First-principles data

1. HfGeO4 (I41/amd): LDA elastic modulus C13 158.5 GPa, elastic modulus C33 500.6 GPa, elastic modulus C44 94.37 GPa, νH 0.324, longitudinal sound speed in the polycrystalline material 6.845 km/s, transverse sound velocity vt of the polycrystalline aggregate 3.490 km/s
2. MgSrF2 (R-3m): LDA elastic modulus C13 36.49 GPa, elastic modulus C33 111.1 GPa, elastic modulus C44 21.15 GPa, νH 0.341